| Crystal | Symmetry | System | Functional | Result |
|---|---|---|---|---|
| elpasolite GaKCs$_2$F$_6$ | - | - | DFT-PBEsol | volume 17.9 Å³ per atom |
| triclinic SnTiNb$_2$S$_8$ | #2 | +1.5% [001] uniaxial strain | rVV10 | volume 21.6 Å³ per atom |
| ZnSnO3 | C2/m | - | PET-OMat-S (machine-learned potential) | volume 12.8 Å³ per atom |
| CdZn3W4O16 | P2 | - | DFT (LDA) | mean electron effective mass 1.41 electron masses |